Computed values

Formula	Method	Remark	Result
Pt(111) on BaWO4(001) (scheelite structure)	r²SCAN+rVV10 with HSE06 band edges	-	Schottky barrier to the conduction band 2.76 eV
Si(111) with a Cr3Si overlayer, with As segregated at the interface	r²SCAN with HSE06 band edges	this method failed its lab check	Schottky barrier to the conduction band 0.67 eV; Schottky barrier to the valence band 0.45 eV
As(01-12)/1L ZrS2 contact	r²SCAN+rVV10 with HSE06 band edges	this method failed a lab check: a barrier's change between two contacts, against spectra	Schottky barrier to the conduction band 0.262 eV; Schottky barrier to the valence band 1.724 eV
O-terminated diamond(100) with a VAu2 overlayer	r²SCAN with HSE06 band edges	this method failed its lab check	Schottky barrier to the conduction band 3.43 eV; Schottky barrier to the valence band 1.87 eV
ZrOs on GaSb(110)	r²SCAN with HSE06 band edges	this method failed its lab check	Schottky barrier to the conduction band 0.10 eV; Schottky barrier to the valence band 0.44 eV
Hf0.9B0.1O1.95/GaN interface	r²SCAN with hybrid band edges	a learned potential made the glass; this method failed a lab check: barrier for electrons	conduction-band offset (Hf0.9B0.1O1.95 minus GaN) 2.176 eV
C2/m TaAs2(20-1) on P-1 HfZrO4(101) [baddeleyite (-101)]	r²SCAN+rVV10 with HSE06 band edges	this method failed a lab check: a barrier's change between two metals on one substrate	Schottky barrier to the conduction band 2.17 eV; Schottky barrier to the valence band 3.20 eV
SiGe(110) with a La overlayer	r²SCAN with HSE06 band edges	-	Schottky barrier to the conduction band 0.75 eV; Schottky barrier to the valence band 0.28 eV